First-principles data

Formula, Space group, Case, Theory, Remark, Result
TiNbC2, P4/mmm, -, DFT-PBEsol, -, electronic DOS in a window of about ±0.2 eV centered on the Fermi energy 0.318 states/eV per atom; Fermi velocity averaged over the Fermi surface 6.427 10⁵ m/s
ordered Ba₀.₅Ca₀.₅Sb₂, Pm, -, DFT-PBEsol, doubtful, electronic DOS in a window of about ±0.2 eV centered on the Fermi energy 0.261 states/eV per atom
Ir2NiCu3, P-3m1, -, DFT-PBEsol, -, electronic DOS in a window of about ±0.2 eV centered on the Fermi energy 1.041 states/eV per atom; spin polarisation near the Fermi level -18.51 %; maximum spin magnetic moment on a single atom 0.596 μB
CSi3, R3m, -, DFT-PBEsol, -, electronic DOS in a window of about ±0.2 eV centered on the Fermi energy 0.231 states/eV per atom; Fermi velocity averaged over the Fermi surface 8.292 10⁵ m/s
ReTiSe₄, P-6m2, -, DFT (LDA), -, electronic DOS in a window of about ±0.2 eV centered on the Fermi energy 0.751 states/eV per atom; maximum spin magnetic moment on a single atom 0.003 μB
FeB-type HfSi, -, -1.2% biaxial strain parallel to (100), RPBE, -, electronic DOS in a window of about ±0.2 eV centered on the Fermi energy 0.220 states/eV per atom
ZrBaGe₂, Pmn2₁, "ε_[010] = +2%, uniaxial", rSCAN, -, electronic DOS in a window of about ±0.2 eV centered on the Fermi energy 0.530 states/eV per atom
PdSi, Pmmn, 1.5 GPa, WC, -, electronic DOS in a window of about ±0.2 eV centered on the Fermi energy 0.242 states/eV per atom; Fermi velocity averaged over the Fermi surface 7.326 10⁵ m/s